Computed values

formula	space group	system	theory	remark	mean electron mass [m_e]
KAuCl4	P21/c	-	DFT-PBEsol	-	0.84
Bi4SSeTe4	Cm	-	r2SCAN+D3(BJ)	-	0.18
LaO6SbZr	P312	-	DFT-r2SCAN	-	0.59
C2H8FN4O4P	Cc	-	HSE06+D3	-	3.20
O12Pb2W2Y2Zn	R-3	-	TASK	doubtful	2.49
Cl3H4NSn	R3	-	DFT-PBEsol	-	0.48
Ca4TiN4	P-1	-	DFT-PBEsol	-	0.51
C10H8N2	P2_1/c	4.5 GPa	HSE06+D3	-	3.42
Al4As5In2Sb	P3m1	(0001) biaxial strain, ε = +1%	DFT-PBEsol	-	0.07
trigonal Se	P3_121	strained +1.5% in shear between [11-20] and [0001]	DFT-PBEsol	-	0.29
Bi4CaCs4Mg2Sr	P1	-	DFT-r2SCAN	-	0.15
ilmenite-type O3TiZn	R-3	uniaxially strained by +0.5% along [0001]	DFT (LDA)	-	2.99